Computed values

## Co7Ni5 in Pmm2
HSE06 results
remark: doubtful: the cell isn't fully relaxed
formation energy per atom: -0.14 eV/atom

## Ca2S3Te2Zn3 in R3m, #160
PBEsol results
formation energy per atom: -1.01 eV/atom

## HfN4Ru2Zr in P3m1, #156
rev-vdW-DF2 results
formation energy per atom: -0.64 eV/atom

## In3Ni4Sn3 in P3m1, #156
LDA results
remark: doubtful: it includes the strain energy of another functional's geometry
formation energy per atom: -0.20 eV/atom